Computed values

clean W(110), band of the in-plane vibration of H bonded to three W (mixed with the up-and-down vibration of H bonded to three W; the higher in wavenumber of 2 such; 2 modes per cell) at the reacting site after the step H2 → H* + H* (H2 dissociates at a bond to H), 1.1 nm² cell
functional: rev-vdW-DF2
remark: not checked against measurements; the product may have lower forms
surface-normal component of the infrared intensity per cell: 0.0 km/mol

B3-type GaN with B at 8.33% cation-site occupancy, stress-free, one quasi-random Ga44B4N48 cell
functional: r2SCAN+rVV10
mean Bader charge on Ga atoms: 1.65 e
mean Bader charge on B atoms: 2.19 e
mean Bader charge on N atoms: -1.70 e